With PBEsol ΔSCF on r2SCAN+rVV10 geometries, we obtain for a C atom (in C8H24N4Ta; bonded to 3 H and N; C-N 1.47 Å; one of 6 alike) of the adsorbed product of the step Ta(NMe2)5 → Ta(NMe2)4* + NMe2* on pristine (101) facet of anatase TiO2 (surface concentration Γ = 0.86 nm⁻²) (remark: its lab check passed, but had no case like this; the product may have lower forms) a C 1s BE (vs. E_vac of the adsorbate-free surface, one-point calibration to experiment) of 290.70 eV.

Calculations on a Ga atom (with a share of the trapped electrons; neighbours O at 1.87, 1.93 and 1.95 Å; nearest metal Ga at 2.49 Å; 1.63 Å from the defect) at an O vacancy (charge 0; the missing O was bonded to 2 Ga and 2 Zn; nearest metals Ga at 1.2 Å, Ga at 1.6 Å, Zn at 2.4 Å, Zn at 2.4 Å and Zn at 3.4 Å) in amorphous Ga-Zn oxide (Ga:Zn = 1:1) with LAK ΔSCF on r2SCAN geometries (remark: not checked against measurements; a learned potential made the glass) yield an EB(Ga 2p) − ⟨EB(Ga 2p, defect-free film)⟩ of -0.24 eV.

With ωB97M-V//r2SCAN+rVV10, we obtain for WF6 adsorbed on zb-ZnS(110) with one H2S per top-layer Zn, 1/3 dissociated into SH and H (molecular adsorption, coverage 0.82 nm⁻²) (remark: not checked against measurements) an adsorption energy (negative if bound) of -0.37 eV.

With CCSD(T)//ωB97X-D3(BJ), we obtain for gas-phase Y(NCO)3 fragmentation yielding Y(NCO)2 and NCO (remark: not checked against measurements) a bond dissociation energy at 0 K of 5.35 eV.

With r2SCAN, we obtain for Zn substituting for Al at the coincidence interface of Al-terminated θ-CuAl2(001) with TiN(001) (one solute atom per 0.72 nm², matched at 1:4 surface cells, rotated by 0°, TiN strained by 0.3% and 0.3%) (remark: not checked against measurements; an idealized interface, with no sites tried inside the TiN) a free surface segregation energy, bulk CuAl2 substitutional site → CuAl2 fracture surface (negative when surface-bound) of -0.26 eV.

With PBEsol, we obtain for sulfur substituting for cobalt at the coincidence interface of B20-structure CoSi(001) with body-centered cubic tantalum (110) (1.15 nm² of interface per solute atom, supercell with 6:15 surface cells, rotation angle 1°, in-plane strains in Ta of 2.7% and -3.2%) (remark: the same calculation in r2SCAN missed its lab check; an idealized interface, with no sites tried inside the Ta; a lower, rearranged form isn't counted; the interface was relaxed in a higher electronic state; a lower, rearranged form on a fracture surface isn't counted; the conductor would break within itself first) a free-surface minus interface segregation energy per solute atom (Rice-Wang, negative = embrittling), with the solute on the CoSi fracture surface of -0.57 eV.

With HSE06 on r2SCAN geometries, we obtain for an O atom (bonded to 1 In and 2 Ga; 1.56 Å from the defect) at interstitial H (charge -1; as a hydroxyl; nearest metals Ga at 2.4 Å, Ga at 2.5 Å, Ga at 2.6 Å, Ga at 2.6 Å and In at 2.8 Å) in amorphous In-Ga-O with In:Ga = 1:2 (remark: such values missed their lab check; a learned potential made the glass; metals trap two of the electrons, and in HSE06 such forms are almost never as stable as charge +1; includes a lasting rearrangement of the glass) an electric quadrupole coupling constant C_Q of the O-17 nucleus of 4.53 MHz.

Calculations on the reaction W(CH3)6* + H* → W(CH3)5* + CH4* on Si-terminated tetragonal WSi2(112) precovered with 7.2 H per nm² (1.24 nm² cell) with RPBE//rev-vdW-DF2 (remark: the layer rearranges into a higher form than its reference, and a lower one may exist) yield an activation energy Ea (reference: reactants adsorbed separately) of 0.66 eV.

With ωB97X-D3(BJ), we obtain for the exit-channel complex of the gas-phase InCl3 + SiH(CH3)3 → InHCl2 + SiCl(CH3)3 ligand exchange (singlet state) an In–Cl separation for the bond that undergoes scission in the reaction of 2.67 Å, a Mayer bond order of the In–Cl bond broken in the reaction of 0.32, a Si–H separation for the bond that undergoes scission in the reaction of 4.26 Å, a Mayer bond order of the Si–H bond broken in the reaction of 0.00, an In–H distance (bond formed in the reaction) of 1.70 Å and a bond order (Mayer) of the In–H bond formed on going from reactants to products of 0.94.

With rev-vdW-DF2, we obtain for an isolated Re adatom on the bare AlN(10-10) surface (remark: the same calculation in r2SCAN+rVV10 missed its lab check on barriers; assumes that the spin changes freely along the path; functionals disagree on its spin) an adatom migration barrier for hopping in the most favorable direction of 0.432 eV and an activation energy for adatom hopping in the second easiest direction of 1.845 eV.

Calculations on molybdenum substituting for gallium (MoGa) in GaAl3P4 in P-43m (alloy with an ordered atomic arrangement) with HSE06 yield a minimum Mo–P interatomic distance in charge state +1 of 2.37 Å, a displacement of Mo from the lattice site in charge state +1 of 0.01 Å, a minimum Mo–P interatomic distance in charge state 0 of 2.41 Å, a displacement of Mo from the lattice site in charge state 0 of 0.08 Å, a minimum Mo–P interatomic distance in charge state -1 of 2.45 Å and a displacement of Mo from the lattice site in charge state -1 of 0.01 Å.

Calculations on a defect pair of aluminum substituting for gallium and a zinc vacancy (AlGa–VZn) in InGaZnO4 in P2/m (cation-ordered cell, M = 1 μB at charge -1, M = 0 μB at charge -2) with r2SCAN (remark: one charge is never the lowest (negative U); from an extrapolated curve; such values missed their lab check) yield an energy released on relaxing charge state -1 from the equilibrium geometry of charge state -2 to its own of 0.36 eV and an electron–phonon coupling strength (Huang–Rhys factor) in charge state -1, from the geometry of charge state -2 of 7.2.

With RPBE on r2SCAN geometries, we obtain for Mo migration by the vacancy mechanism in Ta2AlC in P63/mmc (on Al's site, paired with a vacancy of Al) (remark: the same calculation in r2SCAN missed its lab check) a diffusion activation energy at constant vacancy concentration of 1.31 eV.

Calculations on perovskite BaTiO3 with 1 Pb for Ba in 8 formula units (stress-free, space group R3m, pseudocubic axes a ≤ b ≤ c) with LDA (remark: not checked against measurements; the cell is polar, so this may be a frozen ferroelectric's response; includes local shifts around the defects) yield an ionic polarization calculated from formal charges of 19.6 μC cm⁻².

Calculations on an isolated Mo adatom on Cu(100) with 25% W in the top layer with RPBE (remark: the same calculation in r2SCAN+rVV10 missed its lab check on metal adatoms; a lower site may have been missed; the adatom is metastable, as it's lower once it enters or rearranges the surface; the adatom is partly embedded, or the surface buckles under it; the added element's arrangement is assumed) yield an adsorption energy referenced to the isolated gas-phase atom (negative if bound) of -5.048 eV.

With HSE06//r2SCAN+rVV10, we obtain for the (1-102) surface of α-Al2O3 with 12.3 HF per nm² adsorbed on the clean surface (A = 1.22 nm² per surface cell) (remark: a rebuilt layer, which a real surface needn't reach) a valence band maximum of the slab's upper half relative to vacuum of -8.97 eV and a conduction band minimum of the slab's upper half relative to vacuum of -1.76 eV.

With harmonic transition-state theory on optB88-vdW//rev-vdW-DF2, we obtain for MoOCl4(a) → MoOCl3(a) + Cl(a) on the Mo(110) surface with a preadsorbed chlorine density of 8.0 atoms/nm² (lateral cell area: 1.12 nm²) (remark: the same calculation in rev-vdW-DF2 missed its lab check on clean surfaces' barriers; the layer rearranges into a higher form than its reference, and a lower one may exist; only an estimate, as no saddle converged) a log10 of the backward rate constant in site⁻¹ s⁻¹ at 300 °C and unit coverages of 11.9.

With LAK on r2SCAN geometries, we obtain for an In atom (bonded to 5 O; 3.50 Å from the defect) at interstitial H (charge -1; as H on metal; nearest metals In at 1.9 Å, In at 2.0 Å, In at 2.7 Å, In at 2.9 Å and In at 3.5 Å) in amorphous In-Ga-Zn-O (In:Ga:Zn = 4:1:1) (remark: such values missed their lab check, which had only other elements; a learned potential made the glass; usually not the lowest form at this charge) a ¹¹⁵In nuclear quadrupole coupling constant (C_Q) of -81 MHz.

Calculations on gaseous IrCp(vtms)(CO) (name: carbonyl(cyclopentadienyl)(vinyltrimethylsilane)iridium) with G0W0@ωB97X-D3(BJ)//ωB97X-D3(BJ) (remark: not checked against measurements) yield a negative of the energy of occupied level 7 relative to vacuum, counted from the highest, degenerate levels grouped of 10.7 eV, a negative of the energy of occupied level 8 relative to vacuum, counted from the highest, degenerate levels grouped of 10.8 eV, a negative of the energy of occupied level 9 relative to vacuum, counted from the highest, degenerate levels grouped of 11.2 eV, a negative of the energy of occupied level 10 relative to vacuum, counted from the highest, degenerate levels grouped of 13.4 eV, a negative of the energy of occupied level 11 relative to vacuum, counted from the highest, degenerate levels grouped of 13.6 eV and a negative of the energy of occupied level 12 relative to vacuum, counted from the highest, degenerate levels grouped of 13.7 eV.

With DD-PBE0 on HSE06 geometries, we obtain for a defect pair of substitutional selenium and substitutional zinc (SeSi–ZnSi) in Si-I (charge +1, spin 1/2, about Cs symmetry, nucleus: Zn with 3 Si at 2.33 to 2.40 Å and 1 Se at 2.62 Å, part of the defect, 2.4 Å from the atom with the most spin) (remark: probably depends on the cell's size; the isotropic part lacks core polarization) a ⁶⁷Zn Fermi contact parameter a of -14.1 MHz and an axial hyperfine parameter b(⁶⁷Zn) (where A∥ = a + 2b) of 8.29 MHz.

With DD-PBE0 on HSE06 geometries, we obtain for a defect pair of fluorine substituting for oxygen and an oxygen vacancy (FO–VO) in polar orthorhombic HfO2 in Pca21 (charge 0, spin 1/2, on the O site with 3 Hf at a mean 2.10 Å and the O site with 4 Hf at a mean 2.18 Å, about C1 symmetry, nucleus: Hf with 5 O at 2.05 to 2.33 Å and 1 F at 2.33 Å, with the most spin) (remark: the electron may be partly the host's own) a net spin within the atom's Voronoi cell of 0.237 electrons.

With rev-vdW-DF2//r2SCAN+rVV10, we obtain for the reaction N-H* + VOCl3 → N-VOCl2* + HCl (first ligand exchange) on β-Si3N4(0001) substrate with reactive-site densities of 6.0 NH2/nm² and 6.0 NH/nm² (lateral cell area of 1.50 nm²) (remark: r2SCAN+rVV10 missed its lab check on barriers) an activation barrier relative to the adsorbed state of 0.47 eV, a transition state energy with respect to the isolated reactants of -0.39 eV, a reverse activation energy from the adsorbed products of 0.34 eV and an Ea,overall incl. desorption (largest energy increase from any state to a later one) of 0.51 eV.

With r2SCAN, we obtain for an In atom (bonded to 5 O; to 4 O without the defect; 2.76 Å from the defect) at interstitial H (charge -1; as a hydroxyl; nearest metals Zn at 2.3 Å, Zn at 2.5 Å, In at 2.8 Å, Zn at 3.3 Å and In at 3.3 Å) in amorphous In-Zn-O with In:Zn = 1:1 (remark: not checked against measurements; a learned potential made the glass; it may ionize in a larger cell; metals trap two of the electrons, and in HSE06 such forms are almost never as stable as charge +1; without the cell's charged background, about 0.2 eV higher per unit of positive charge; with the core hole its sign may differ) an In 1s XPS binding energy shift (initial-state approximation) referenced to the mean of all In sites in the defect-free film of 0.21 eV and an initial-state ΔBE(In 1s) vs. the same atom without the defect of -0.27 eV.

With r2SCAN+rVV10, we obtain for a free-standing (-111) slab of monoclinic (P21/c) ZrO2 with 6 cation layers (clean surfaces, 2 Sc substituting for Zr and 1 O vacancy per 44 Å² cell, dopants in the subsurface (second) cation layer) (remark: this method missed its lab check; includes a move of the O vacancy to the surface) a dopant segregation energy referenced to the mid-film site, negative when segregation is favored of -0.366 eV per Sc.

With RPBE on r2SCAN+rVV10 geometries, we obtain for a shorted metal-ferroelectric-metal structure of Pca2_1 ZrO2(001) with B-terminated TiB2(0001) as top and bottom electrodes (single-domain film of 8 cation layers, sharp interfaces, TiB2 (AlB2 structure) strained to the film lattice, P relative to cubic fluorite) (remark: not checked against measurements) an out-of-plane electric field in the film (negative when opposite to the polarization) of 3.7 MV/cm.

Calculations on a vacancy of C next to interstitial H in 4H-SiC in P63mc (on the quasi-cubic site of C, net spin 0 μB at charge +1 and 1 μB at charge 0) with DD-r2SCAN (remark: such values missed their lab check) yield a spectral width of the emission at T = 0 K (e⁻ capture, initial q = +1) of 0.39 eV and a PL FWHM (0 K, hole capture, initial charge 0) of 0.40 eV.

Calculations on a surface N atom (bonded to 2 H and Si, and to C of the adsorbate; donating an H bond to N; 0.6 Å below the adsorbate-free surface's top heavy atom) beside intact adsorbed acetone on amorphous Si2N2O with 1.7 NH2, 3.4 OH and 3.4 NH per nm² (coverage 0.85 per nm²) with r2SCAN ΔSCF on r2SCAN+rVV10 geometries (remark: its lab check passed, but had no case like this; one small patch, and a learned potential made the glass; the surface is metastable, as it has a lower form) yield a N 1s BE (vs. E_vac of the adsorbate-free surface, one-point calibration to experiment) of 404.79 eV, a N 1s core-level shift with respect to the substrate line of 2.59 eV, an initial-state part of BE(N 1s) − BE(substrate N 1s) of 1.96 eV and a relaxation contribution to the N 1s chemical shift with respect to the substrate peak of 0.63 eV.

Calculations on Si-Si bond cleavage in SiH2(NH2)-SiH3 by OH⁻ in aqueous solution (Si-rich SiN_x cluster model) (1 M etchant, 3 more waters treated explicitly, associative channel) with ωB97M-V/C-PCM//B3LYP-D4 (remark: this method missed its lab check; the change with temperature is unreliable) yield a log10 of the pseudo-first-order Eyring rate constant per bond in s⁻¹ at 80 °C and 1 mol/L etchant of 5.5.

With RPBE//r2SCAN+rVV10, we obtain for the reaction Al(NMe2)* + F* + HNMe2(g) → Al(NMe2)2* + HF(g) at a top Al atom (originally bonded to 5 F) on (11-20) surface of α-AlF3 (A = 1.39 nm² per surface cell) (remark: not checked against measurements; a state may be metastable) a reaction energy for uptake of the ligand of 1.69 eV.

With r2SCAN molecular dynamics, we obtain for the recoil ejection of O from the surface of initially clean TiN(100) surface with O added to a coverage of 8.4 × 10¹⁴ cm⁻² (outermost surface O, 2-fold coordinated to Ti, one run after a 11.04 eV kick straight out along the normal, lateral cell area 0.71 nm², 0 K) an upward displacement of the O atom at 4.76 fs of 0.54 Å, an upward displacement of the O atom at 10.06 fs of 1.07 Å, an upward displacement of the O atom at 15.3 fs of 1.51 Å, an upward displacement of the O atom at 22.61 fs of 2.03 Å, an upward displacement of the O atom at 31.05 fs of 2.55 Å and an upward displacement of the O atom at 40.64 fs of 3.05 Å.

With HSE06//r2SCAN+rVV10, we obtain for the reaction HF(g) → HF(surface, split or whole) on low quartz SiO2(0001) with 9.7 F per square nanometre plus 1.4 adsorbed HF per square nanometre (A = 1.44 nm² per surface cell) (remark: not checked against measurements; a rebuilt layer, which a real surface needn't reach) an average reaction energy from zero to this coverage of -0.39 eV and an avg. reaction energy, initial coverage 0.7 nm⁻², final coverage as stated of -0.42 eV.

With HSE06 on r2SCAN geometries, we obtain for a Ga atom (bonded to 5 O; 3.25 Å from the defect) at an O vacancy holding two H (charge +2; as one H on metal and a hydroxyl; the missing O was bonded to 3 Ga; nearest metals Ga at 1.8 Å, Ga at 2.0 Å, Ga at 2.2 Å, Ga at 3.1 Å and Zn at 3.6 Å) in amorphous Ga-Zn-O with Ga:Zn = 5:1 (remark: such values missed their lab check; a learned potential made the glass) a C_Q(⁷¹Ga) of 8.4 MHz.